Calculated properties

1. low-cristobalite SiO₂(101) (single-silanol coverage: 4.9 nm⁻²), loss peak (mostly the O-H stretch of weakly hydrogen-bonded OH bonded to Si; the lower in wavenumber of 2 such) in the infrared difference spectrum (after less before, reacting groups only, field normal to the surface, 20 cm-1 line width) of the step O-H* + Hf(MeCp)2Me(OMe) → O-Hf(MeCp)2(OMe)* + CH4, cell area 1.6 nm²: r2SCAN+rVV10 (remark: not checked against measurements; the product may have lower forms) IR intensity loss per cell (equivalent single line of the same peak height) 18 km/mol
2. gaseous TaH3(CH3O)2: ωB97X-D3(BJ) electric dipole moment 4.56 D
3. (0001) face of wurtzite-structure ZnO after hydroxylation, carrying 5.6 OH bridges per nm², C atom (in C7H19N2Sn; bonded to 3 H and C; one of 2 alike) of the adsorbed product of the step O-H* + Sn(iPr)(NMe2)3 → O-Sn(iPr)(NMe2)2* + HNMe2, adsorption density 0.92 nm⁻²: PBEsol ΔSCF on r2SCAN+rVV10 geometries (remark: not checked against measurements; the slab has an unscreened polarization field; the product may have lower forms) core-level C 1s binding-energy shift (relative to C bonded to 3 H and C in gaseous Sn(iPr)(NMe2)3) -1.57 eV
4. DB_As (back bonds to 2 Ga + 1 Al) near the Al₂O₃/GaAs interface on the As-terminated (001) face of GaAs, 1.0 Å into the GaAs from interface 2, the lower As-terminated (001) face of GaAs against Al2O3, total charge +1, reaction: among the atoms of As-H, a step that breaks As-H and forms As-H and As-As: HSE06 (remark: one path at one site in one model; a more direct path may be much lower; not checked against measurements) energy barrier from the initial state to the transition state 1.03 eV
5. stibnite (Sb₂S₃), O in an interstitial position, chemical potentials referenced to the elemental phases: rev-vdW-DF2 with HSE06 band edges (remark: a lower state may be missing; not checked against measurements) formation energy ΔEf with the Fermi level at the center of the bandgap -1.17 eV, ground-state defect charge for EF − EV = Eg/2 -2 e
6. self-trapped holes (a peroxide at charge +2) in amorphous Ga-Zn oxide (Ga:Zn = 1:5), on atoms within a few Å of an O site at the top of the valence band, originally bonded to Ga at 1.89 Å, Zn at 2.02 Å, Zn at 2.08 Å, Zn at 2.16 Å: HSE06 (remark: a learned potential made the glass; not checked against measurements, and a related check on crystals missed; one site in one model) transition level (+2/0) below Ec 1.51 eV, transition level (+2/0) above Ev 1.05 eV
7. reaction SiH3CH3* → CH3* + SiH3* on Si-terminated MnP-type RhSi(011) (axes b < a < c) precovered with 20.2 Rh per nm², surface cell area 1.58 nm²: rev-vdW-DF2 (remark: not checked against measurements; it may split as it lands) energy change of the surface reaction, each species adsorbed on its own -1.47 eV
8. perovskite SrZrO3 with 2 Na for Sr and 1 O vacancy in 8 formula units, lowest arrangement found, stress-free, space group Pm, pseudocubic axes a ≤ b ≤ c: PBEsol on r2SCAN+rVV10 geometries (remark: not checked against measurements) average Born effective charge of Sr along the a axis 2.43 e, mean Born effective charge Z*bb of Sr 2.41 e, ⟨Z*cc⟩ of Sr 2.51 e, average Born effective charge of Na along the a axis 1.12 e, mean Born effective charge Z*bb of Na 1.19 e, ⟨Z*cc⟩ of Na 1.16 e
9. amorphous Ga-Zn oxide (Ga:Zn = 5:1), O atom (bonded to 3 Ga; 3.88 Å from the defect) at an O vacancy holding one H (charge +1; as H on metal; the missing O was bonded to 3 Ga; nearest metals Ga at 1.7 Å, Ga at 2.7 Å, Ga at 2.8 Å, Ga at 3.1 Å and Ga at 3.4 Å): HSE06 on r2SCAN geometries (remark: such values missed their lab check; a learned potential made the glass) ¹⁷O QCC (C_Q) 2.76 MHz
10. amorphous-phase Si₄O₅N₂, reaction Si-N + HBr → Si-Br + H-N of one molecule with one Si-N bond, one bond of length 1.75 Å, chosen for low product energy, between the attacked Si (bound to 2 O and 2 N) and the departing N (bound to 3 Si, at 88° and 137° to the bond): transition-state theory on r2SCAN+rVV10 (remark: not checked against measurements; a learned potential made the glass; no tunnelling or back reaction) common logarithm of the preexponential factor A in s⁻¹ (T = 25 °C, zero-point contribution included) 13.5, log10 of the first-order rate constant in s⁻¹ at 400 °C for a molecule adjacent to the bond 6.7, log10(r/s⁻¹) for the per-bond rate r at 400 °C and an equilibrium gas pressure of 1 bar 1.1, common logarithm of the preexponential factor A in s⁻¹ (T = 400 °C, zero-point contribution included) 13.1, log10 of the first-order rate constant in s⁻¹ at 900 °C for a molecule adjacent to the bond 9.3, log10(r/s⁻¹) for the per-bond rate r at 900 °C and an equilibrium gas pressure of 1 bar 3.1
11. InGaZnO₄ (amorphous, surface OH: 6.9 nm⁻²), band of the symmetric C-H stretch of CH3 bonded to Al (2 modes per cell) at the reacting site before the step O-H* + O-AlMe2* → (O)2AlMe* + CH4 (earlier: AlMe3 monomer binds at O-H and loses Me as CH4), cell area 1.2 nm²: r2SCAN+rVV10 (remark: not checked against measurements; one small patch, and a learned potential made the glass; noisy force constants) IIR per cell (E ⊥ surface) 5.6 km/mol
12. bare tetragonal SrTiO3(001), SrO-ended, ordered monolayer of the carboxylic acid C19H38O2 (R-COOH → RCOO* + H*, R = octadecyl, H* on a surface anion), 4.95 × 10¹⁴ molecules/cm², 3 per cell: optB88-vdW on rev-vdW-DF2 geometries (remark: not checked against measurements) grafting energy per molecule from the vapour onto the ungrafted surface (favourable when negative) -4.21 eV
13. amorphous indium gallium zinc oxide with an atomic ratio of In:Ga:Zn = 4:1:1, O atom (bonded to 3 In; 3.13 Å from the defect) at interstitial H (charge -1; as H on metal; nearest metals Zn at 1.7 Å, In at 1.9 Å, In at 3.1 Å, Zn at 3.2 Å and In at 3.2 Å): HSE06 on r2SCAN geometries (remark: such values missed their lab check; a learned potential made the glass; usually not the lowest form at this charge) ¹⁷O QCC (C_Q) 5.82 MHz
14. Al1 N1, Sr on the Al site, charge +2, spin 3/2, about Cs symmetry, nucleus: Al with 4 N at 1.84 to 1.91 Å, 1.91 Å from the atom with the most spin, mean of 4 alike: PBEsol on HSE06 geometries (remark: the ground state is unsure) Voronoi spin population of the atom -0.002 electrons
15. In-Ga-O in the amorphous phase (In:Ga at. ratio 1:1), Ga atom (bonded to 4 O at 1.85 to 1.90 Å), melt-quench model no. 6, without defects: r2SCAN with semicore states (remark: such values missed their lab check; a learned potential made the glass) C_Q(⁷¹Ga) -15.7 MHz
16. monoclinic HfO2 (P21/c), La on Hf's site next to Zr on Hf's site, charge 0, spin 1/2, about C1 symmetry: HSE06 combined contribution of all hafnium atoms to the net spin magnetisation -0.03 electrons, combined contribution of all lanthanum atoms to the net spin magnetisation 0.02 electrons, combined contribution of all oxygen atoms to the net spin magnetisation 1.00 electrons, combined contribution of all zirconium atoms to the net spin magnetisation 0.00 electrons
17. 4H-SiC (P6₃mc, No. 186), Mg on the Si site neighboring vanadium on the Si site, most stable geometry for each charge state: DD-r2SCAN (remark: its two charges lie on unlike sites or axes; not checked against measurements) acceptor level (0/-1) above Ev 0.95 eV, pressure coefficient of ε(0/-1) − EV 1 meV/GPa, pressure coefficient of the depth of the (0/-1) charge transition level below the conduction band edge 2 meV/GPa
18. amorphous In-Zn oxide (In:Zn = 1:2), O atom (bonded to 3 Zn; 2.74 Å from the defect) at an O vacancy with two H 4.3 Å away (charge 0; as two H on metals; the missing O was bonded to 4 In; the metals nearest to the vacant site are In at 2.2 Å, In at 2.7 Å, In at 2.7 Å, In at 2.9 Å and Zn at 3.0 Å): LAK on r2SCAN geometries (remark: such values missed their lab check; a learned potential made the glass; includes a lasting rearrangement of the glass) ¹⁷O QCC (C_Q) 4.20 MHz
19. otherwise clean GaN(10-10), reaction H2(g) + C2H5* → H* + C2H6(g) (exchange with a surface group; the molecule's H atom bonds to the surface group's C atom, and the rest of the molecule stays on the surface) at a surface Ga atom, a neighbouring N bears H, 1.32 nm² cell: r2SCAN+rVV10 (remark: not checked against measurements) pre-reaction adsorption energy, negative when bound -0.16 eV, E_rxn (separated products vs. separated reactants) 0.46 eV, pre-desorption reaction energy, from separated reactants to adsorbed products -0.02 eV, E_des (product) 0.48 eV
20. Mn_6 cluster adsorbed on Pt(111), lowest-energy structure found, unreacted with the surface: RPBE (remark: the same calculation in r2SCAN+rVV10 missed its lab check) energy per atom to break the cluster up completely into isolated adatoms on the surface -0.09 eV, ΔE for detaching one adatom to infinite separation on the surface -0.13 eV, Eb/n relative to isolated gas-phase atoms (positive = bound) 3.44 eV, ΔE of fission into supported clusters of size 4 and 2 -0.07 eV, ΔE of fission into supported clusters of size 3 and 3 -0.17 eV
21. single Mn adatom on Cu(110) with both in-plane lattice constants reduced by 1.5%: transition-state theory on r2SCAN+rVV10 (remark: not checked against measurements) surface-diffusion hop rate per path, second-lowest-barrier direction, 25 °C 1.5e-05 s⁻¹, surface-diffusion hop rate per path, second-lowest-barrier direction, 100 °C 0.048 s⁻¹, surface-diffusion hop rate per path, second-lowest-barrier direction, 250 °C 460 s⁻¹, surface-diffusion hop rate per path, second-lowest-barrier direction, 400 °C 75000 s⁻¹
22. ScAl7N8 (Cm), interstitial Ta, an ordered alloy: HSE06 (remark: a lower state may be missing; spin-orbit coupling matters here, and is left out; less sure for a partly filled d or f shell; a charge may not be stable; the host's gap may be too narrow; this method missed its lab check) double acceptor level (-1/-2) above Ev 5.15 eV, double acceptor level (-1/-2) below Ec 0.19 eV, triple acceptor level (-2/-3) above Ev 5.31 eV, triple acceptor level (-2/-3) below Ec 0.03 eV
23. gaseous Sb(vinyl)3, name: trivinylantimony: binary-encounter-Bethe (BEB) theory on G0W0 levels//ωB97X-D3(BJ) (remark: not checked against measurements) total ionisation cross section σ_ion for 70 eV electrons 20.9 Å², total ionisation cross section σ_ion for 100 eV electrons 19.8 Å², total ionisation cross section σ_ion for 200 eV electrons 15.2 Å², total ionisation cross section σ_ion for 500 eV electrons 8.67 Å², total ionisation cross section σ_ion for 1000 eV electrons 5.19 Å²
24. amorphous-phase ZrO₂, reaction Zr-O + H2S → Zr-SH + H-O of one molecule with one Zr-O bond, for one representative 2.18 Å Zr–O bond, attacked Zr coordinated by 7 O, leaving O by 3 Zr, at 102° and 103° to the breaking bond: PBE0-D3(BJ) on r2SCAN+rVV10 geometries (remark: barely checked against measurements; a learned potential made the glass; other bonds change too; probably about 0.2 eV too low, to judge by coupled cluster on molecules; the search is unsure in glasses with a metal; the attacked bond doesn't fully break; a higher saddle may lie on the way) ΔE‡ (relative to the separated gas molecule and glass) 3.79 eV, E_act with respect to the molecule's most favorable state next to the bond 0.51 eV